Computed values

LiH2PO4 (P1) was studied in r2SCAN+D4, where its D_calc equals 2.27 g cm⁻³ and its energy relative to competing phases equals 35 meV per atom. Experimentally, LiH2PO4 (Pna21) has a density of 2.03 g/cm³.

Within r2SCAN meta-GGA, ScTe (P63/mmc) (spin-paired calculation) is found to have a D_calc of 5.61 g cm⁻³, a cohesive energy per atom of 4.43 eV per atom and a DOS at EF of 1.151 per eV per atom. Experimentally, ScTe (hexagonal, P63/mmc) has a density of 5.65 g/cm³ (298 K).

MnB4O6N (I-4m2) was studied in r2SCAN meta-GGA, where its D_calc equals 3.62 g cm⁻³ and its cohesive energy per atom equals 6.38 eV per atom.

Within r2SCAN+U, TiCrO3 (P-1) is found to have a D_calc of 4.78 g cm⁻³ and an energy relative to competing phases of 25 meV per atom.

Within r2SCAN+U, Fe3Li5F12 (P1) is found to have a D_calc of 3.45 g cm⁻³ and an energy relative to competing phases of 19 meV per atom.

MoSi2 (P6222) was studied in DFT (PBE), where its D_calc equals 6.21 g cm⁻³, its energy relative to competing phases equals 22 meV per atom, its cohesive energy per atom equals 5.61 eV per atom and its DOS at EF equals 0.017 per eV per atom. In experiments on MoSi2 (I4/mmm), the density is 6.2 g/cm³ (ceramic, true density).

Within DFT (PBE), SnMnLiS4 (Imma) is found to have a D_calc of 3.71 g cm⁻³, an energy relative to competing phases of 17 meV per atom, a cohesive energy per atom of 3.68 eV per atom and a DOS at EF of 0.22 per eV per atom.

ScRbSe2 (R-3m) was studied in DFT (PBE), where its D_calc equals 4.27 g cm⁻³, its energy relative to competing phases equals -81 meV per atom and its cohesive energy per atom equals 4.13 eV per atom.